Task: estimate the r2SCAN+rVV10 result for a free-standing (001) film of 6 cation layers cut from polar orthorhombic (Pca21) HfO2 (polar axis c, 1×2 cell, with 2 × (OH⁻ added on the positive face and H⁺ added on the negative face), doped with 2 Nd for Hf and 1 O vacancy per 52 Å² cell, dopants in the outermost cation layer at the polarization's negative face) (remark: not checked against measurements).
Answer: average effective coordination number of Nd 5.2, mean Nd–ligand bond length 2.349 Å, average net Bader charge per Nd atom 2.19 e, Nd–Nd NN distance 5.02 Å, smallest separation between neodymium and a vacant oxygen site 1.89 Å and average change in bond vectors far from the dopants 0.02 Å